According to r²SCAN, Ti on Hf's site in a stack of monoclinic HfO2(010) between TiN(001) electrodes (in m-HfO2, 10.6 Å from the outermost atomic plane of the electrode at interface 1, coordinated by 7 O, 9.4×10¹³ cm⁻²) (remark: one site in one model; not checked against measurements) has a formation energy at the electrode's Fermi level (against hcp Ti and hcp Hf) of 1.32 eV.